compound; symmetry; system; theory; remark; result
Y5Sb3; P6_3/mcm, hexagonal; neutral point defect V(Sb), 32-atom cell, Sb-rich; DFT-LDA; doubtful: it includes the strain energy of another functional's geometry; formation energy 4.58 eV
HfTi4C5; R-3m, rhombohedral; point defect Zr(Hf), 1 in 4; DFT (r2SCAN); -; density of states within about 0.4 eV of the Fermi level 0.140 states/eV per atom
TaCo2NiSi5(11-20) slab; P3m1, trigonal; 3.8 Å film; TASK; doubtful; density of states within about 0.2 eV of the Fermi level 0.383 states/eV per atom
LaZrPd2(110) slab; P4/mmm, tetragonal; 7.1 Å film; DFT (r2SCAN); -; surface energy 1.04 J/m2